Task: estimate the r2SCAN meta-GGA result for a S–Te defect pair (S_Si–Te_Si) in c-elemental silicon (lowest-energy configuration for each charge state).
Answer: lowest of the three principal elastic dipole components, charge +1, Fermi level pinned to the VBM (positive = lattice dilation) 4.4 eV, intermediate principal value of the elastic dipole tensor (positive = expansive) for charge state +1, Fermi level at the VBM 4.4 eV and largest principal value of the elastic dipole tensor in charge state +1 with the Fermi level at the VBM (positive for lattice expansion) 13.7 eV

Task: estimate the DD-r²SCAN result for a C–Hf defect pair (C_O–Hf_Al) in corundum (aluminium oxide) (lowest-energy configuration for each charge state) (remark: not checked against measurements).
Answer: lowest of the three principal elastic dipole components, charge -1, Fermi level pinned to the VBM (positive = lattice dilation) 20.1 eV, intermediate principal value of the elastic dipole tensor (positive = expansive) for charge state -1, Fermi level at the VBM 34.2 eV and largest principal value of the elastic dipole tensor in charge state -1 with the Fermi level at the VBM (positive for lattice expansion) 36.4 eV